DFT results

When Ag_Ta in a-Ta50N32O18 (mean over sites) is calculated with r2SCAN (remark: not checked against measurements; a learned potential made the glass; some hops differ from the host atom's; sites were chosen for an easy hop of the host's atom), the impurity–vacancy binding energy with a neighboring V_Ta (positive values mean attraction) is 0.05 eV.

When Ir_Ta in a-Ta36Si14N50 (mean over sites) is calculated with RPBE on r2SCAN geometries (remark: not checked against measurements; a learned potential made the glass; some hops differ from the host atom's; only 1 site gave a value; sites were chosen for an easy hop of the host's atom), the impurity–vacancy binding energy with a neighboring V_Ta (positive values mean attraction) is 0.00 eV.

We ran r2SCAN on Mo_Ta in a-Ru37Ta37N26 (mean over sites) (remark: not checked against measurements; a learned potential made the glass; some hops differ from the host atom's; only 2 sites gave a value; sites were chosen for an easy hop of the host's atom) and found that its impurity–vacancy binding energy with a neighboring V_Ta (positive values mean attraction) is -0.04 eV and its Ea(vacancy hop) − Ea(Ta self-hop), from barrier difference minus vacancy binding is 0.09 eV.

We ran PBEsol on r2SCAN geometries on Sn on Ta's site in amorphous Ta75Si25 (mean over sites) (remark: not checked against measurements; a learned potential made the glass; only 2 sites gave a value; sites were chosen for an easy hop of the host's atom) and found that its impurity–vacancy binding energy with a neighboring V_Ta (positive values mean attraction) is 0.27 eV.

We ran PBEsol on r2SCAN geometries on Cu_Ta in a-Ta2N (mean over sites) (remark: not checked against measurements; a learned potential made the glass; some hops differ from the host atom's; only 1 site gave a value; sites were chosen for an easy hop of the host's atom) and found that its impurity–vacancy binding energy with a neighboring V_Ta (positive values mean attraction) is -0.11 eV and its Ea(vacancy hop) − Ea(Ta self-hop), from barrier difference minus vacancy binding is -0.23 eV.

When Ir_Ta in a-Ir45Ta55 (mean over sites) is calculated with r2SCAN (remark: not checked against measurements; a learned potential made the glass; only 2 sites gave a value; sites were chosen for an easy hop of the host's atom), the impurity–vacancy binding energy with a neighboring V_Ta (positive values mean attraction) is -0.84 eV and the energy barrier for hopping into an adjacent Ta vacancy is 0.70 eV.

When Ru_Ta in a-Ru50Ta50 (mean over sites) is calculated with RPBE on r2SCAN geometries (remark: not checked against measurements; a learned potential made the glass; only 1 site gave a value; sites were chosen for an easy hop of the host's atom), the impurity–vacancy binding energy with a neighboring V_Ta (positive values mean attraction) is -0.03 eV.

When Ag_Ta in a-Ta2N (mean over sites) is calculated with RPBE on r2SCAN geometries (remark: not checked against measurements; a learned potential made the glass; only 1 site gave a value; sites were chosen for an easy hop of the host's atom), the impurity–vacancy binding energy with a neighboring V_Ta (positive values mean attraction) is 0.51 eV.

When Mo_Ta in a-Ru50Ta50 (mean over sites) is calculated with r2SCAN (remark: not checked against measurements; a learned potential made the glass; only 2 sites gave a value; sites were chosen for an easy hop of the host's atom), the impurity–vacancy binding energy with a neighboring V_Ta (positive values mean attraction) is -0.07 eV and the energy barrier for hopping into an adjacent Ta vacancy is 1.08 eV.

When Mo_Ta in a-Ta2N (mean over sites) is calculated with RPBE on r2SCAN geometries (remark: not checked against measurements; a learned potential made the glass; sites were chosen for an easy hop of the host's atom), the impurity–vacancy binding energy with a neighboring V_Ta (positive values mean attraction) is -0.14 eV, the energy barrier for hopping into an adjacent Ta vacancy is 0.47 eV and the Ea(vacancy hop) − Ea(Ta self-hop), from barrier difference minus vacancy binding is -0.06 eV.

When Au_Ta in a-Ta50Si20N30 (mean over sites) is calculated with r2SCAN (remark: not checked against measurements; a learned potential made the glass; some hops differ from the host atom's; only 2 sites gave a value; sites were chosen for an easy hop of the host's atom), the impurity–vacancy binding energy with a neighboring V_Ta (positive values mean attraction) is 0.68 eV.